DFT results

With DFT-PBE, we obtain for an isolated sheet of Bi2Te2S an E_vac − E_VBM of 5.47 eV.